## Y3Ag4Al4 in Immm
r2SCAN meta-GGA results
mean Bader charge (Y): 1.62 e
mean Bader charge (Ag): -1.40 e
mean Bader charge (Al): 0.19 e

## LaYAuZn in P4mm
r2SCAN meta-GGA results
interband ε2 (3 eV): 7.2
interband ε2 (5 eV): 5.6

## LaRh2Zn2B in P4/mmm
r2SCAN meta-GGA results
interband ε2 (3 eV): 12
interband ε2 (5 eV): 7.5

## La3(BO3)S3 in P-1
r2SCAN meta-GGA results
bulk over shear modulus: 2.18
longitudinal sound speed: 5.31 km/s
transverse sound speed: 2.84 km/s
mean sound speed: 3.17 km/s
Debye temperature: 352 K
minimum lattice thermal conductivity: 0.85 W/(m K)

## Sc6Ge2SbSe3 in C2/m
r2SCAN meta-GGA results
bulk modulus: 78 GPa

## CsTlWS4 in P21/m
r2SCAN+rVV10 results
bulk modulus: 20 GPa

## C14H20CuN10O8 in P-1
r2SCAN+rVV10 results
electrons per atom (filled shells, Cu 3d): 9.3
band centre from the valence band top (filled shells, Cu 3d): -1.98 eV
electrons per atom (filled shells, C 2p): 2.8
band centre from the valence band top (filled shells, C 2p): -4.97 eV
electrons per atom (filled shells, O 2p): 4.7
band centre from the valence band top (filled shells, O 2p): -3.24 eV

## TlVI4 in P-1
r2SCAN+U+rVV10 results
electrons per atom (filled shells, Tl 6s): 1.9
band centre from the valence band top (filled shells, Tl 6s): -4.52 eV
electrons per atom (filled shells, Tl 6p): 1.0
electrons per atom (filled shells, V 3d): 3.6
band centre from the valence band top (filled shells, V 3d): -2.13 eV
electrons per atom (filled shells, I 5p): 5.3

## SrPdSn in Pnma
r2SCAN meta-GGA results
calculated band gap with spin-orbit coupling: 0.00 eV

## Li2AgPuCl6 in R3
r2SCAN+U results
formation energy: -1.90 eV per atom

## LiGaUBr6 in P-31c
r2SCAN+U results
site moments (U): 1.94 μB

## CsBaB3O6 in P321
r2SCAN meta-GGA results
bulk over shear modulus: 2.54
longitudinal sound speed: 3.96 km/s
transverse sound speed: 2.01 km/s
mean sound speed: 2.26 km/s
Debye temperature: 269 K
minimum lattice thermal conductivity: 0.72 W/(m K)

## Ba2CePaSb4 in P2/m
r2SCAN+rVV10 results
electrons per atom (filled shells, Pa 5f): 1.6
band centre from the valence band top (filled shells, Pa 5f): -1.08 eV
electrons per atom (filled shells, Sb 5s): 1.6
band centre from the valence band top (filled shells, Sb 5s): -8.52 eV
electrons per atom (filled shells, Sb 5p): 4.0
band centre from the valence band top (filled shells, Sb 5p): -1.71 eV

## Ca2Mn(BO3)2 in P-1
r2SCAN+U results
hole mass (at 8° from [101]): 13 m_e
hole mass (at 23° from [011]): 33 m_e

## CsHgN in C2/m
HSE06 hybrid DFT results
calculated band gap: 0.00 eV

## Ca2Au3Ga5 in Cmc21
r2SCAN meta-GGA results
resistivity times mean free path along worst axis: 38.3 ×10⁻¹⁶ Ω m²

## ZrTi4Ni in P4/mmm
r2SCAN meta-GGA results
unscreened plasma energy of free electrons: 3.60 eV
least unscreened plasma energy over polarisations: 3.14 eV
lowest plasmon: 16.70 eV
plasmonic quality −ε1/ε2 at 633 nm: 0.45
sunlight absorbed by an opaque piece: 37 %
daylight through a 10 nm film: 26 %

## Cs2RbCd2Cl7 in I4/mmm
r2SCAN+rVV10 results
mean Bader charge (Cs): 0.87 e
mean Bader charge (Rb): 0.89 e
mean Bader charge (Cd): 1.23 e
mean Bader charge (Cl): -0.73 e

## Ag2HgSCl2 in Cmc21
HSE06 hybrid DFT results
calculated band gap: 2.48 eV

## CoRh2Te6 in C2/m
r2SCAN+rVV10 results
elastic constant (C11): 64.4 GPa
elastic constant (C12): 51.1 GPa
elastic constant (C13): 37.9 GPa
elastic constant (C22): 118 GPa
elastic constant (C23): 44.6 GPa
elastic constant (C33): 111 GPa

## CoAu3Zn4 in P4/mmm
r2SCAN meta-GGA results
states at the Fermi level: 0.26 per eV per atom

## Ce2AsON in P3m1
HSE06 hybrid DFT results
calculated least direct gap: 1.06 eV
calculated band gap with spin-orbit coupling: 0.93 eV

## EuHfS3 in Pnma
r2SCAN meta-GGA results
elastic constant (C11): 158 GPa
elastic constant (C12): 42.2 GPa
elastic constant (C13): 64.6 GPa
elastic constant (C22): 156 GPa
elastic constant (C23): 38.8 GPa
elastic constant (C33): 105 GPa

## Tl3AsO4 in P63
r2SCAN shifted to the HSE06 gap results
refractive index at long wavelengths: 2.08
electronic permittivity: 4.32
refractive index at 589 nm: 2.17
birefringence at long wavelengths: 0.024
birefringence at 589 nm: 0.035
Abbe number: 15

## Ca3Mg2Ga in Cmmm
r2SCAN meta-GGA results
mean Bader charge (Ca): 1.23 e
mean Bader charge (Mg): -0.82 e
mean Bader charge (Ga): -2.05 e

## Ti2IrPd2PtAl2 in P-4m2
r2SCAN meta-GGA results
shear modulus: 24.0 GPa
Young's modulus: 69.1 GPa
Poisson ratio: 0.44
density: 10.5 g/cm³
hydrostatic bulk modulus: 199 GPa
universal anisotropy index: 36

## La2Pd3AuSn4 in P-4m2
r2SCAN meta-GGA results
mean Bader charge (La): 1.60 e
mean Bader charge (Pd): -0.94 e
mean Bader charge (Au): -0.98 e
mean Bader charge (Sn): 0.15 e

## Fe2Ge in I4/mmm
r2SCAN meta-GGA results
volume: 12.7 Å³ per atom

## CaRh2GaP in I4mm
r2SCAN meta-GGA results
wavelength (dip in reflectance): 430 nm
reflectance (dip in reflectance): 40 %

## Ca9In3O2 in C2/m
r2SCAN meta-GGA results
states at the Fermi level per eV per atom of its element (Ca 3d): 0.24
states at the Fermi level per eV per atom of its element (In 5s): 0.006
states at the Fermi level per eV per atom of its element (In 5p): 0.71
states at the Fermi level per eV per atom of its element (O 2p): 0.003

## Ra2OsO6 in Fm-3m
r2SCAN meta-GGA results
nearest neighbours (Os–O): 1.85 Å
nearest neighbours (Ra–O): 2.98 Å

## Tl2NpCl6 in P21/c
r2SCAN+U results
volume: 32.7 Å³ per atom